Calculated properties

r2SCAN ΔSCF on r2SCAN+rVV10 geometries gives a Mo atom (in F5Mo; bonded to 5 F, and to O of the surface) of reacted MoF6 (split into F5MoO (with O from the slab, on In) and F (on In)) on bare bixbyite In2O3(111) (coverage 0.56 per nm²) (remark: its lab check passed, but had no case like this; its calibration, in a metal, may not carry over; other products may be lower; less sure, as electrons probably drifted into a level that the hole pulls down; functionals disagree widely; less sure for a transition metal in a compound) a Mo 3d5/2 BE (vs. E_vac of the adsorbate-free surface, one-point calibration to experiment) of 239.09 eV.
r2SCAN ΔSCF on r2SCAN+rVV10 geometries predicts that a surface Mo atom (bonded to 10 Mo, and to Si of the adsorbate; level with the adsorbate-free surface's top heavy atom; one of 2 alike) beside intact adsorbed SiF2 on clean Mo(110) (coverage 0.89 per nm²) (remark: its lab check passed, but had no case like this) has a Mo 3d5/2 BE (vs. E_F, one-point calibration to experiment) of 227.56 eV, a Mo 3d5/2 chemical shift referenced to the substrate's own Mo 3d5/2 line of -0.33 eV, a Mo 3d5/2 BE shift from the substrate line (initial-state part only) of -0.29 eV and a Mo 3d5/2 final-state shift vs. the substrate line of -0.04 eV.